Simulation summary

hafnium antimonide (HfSb) [P213, No. 198] | r²SCAN | average volume per atom 22.1 Å³/atom